First-principles data

TiMoB (Cmcm)
functional: r2SCAN
nearest-neighbour B–B distance: 1.81 angstrom
d_NN(Ti–B): 2.36 angstrom
d_NN(Mo–B): 2.50 angstrom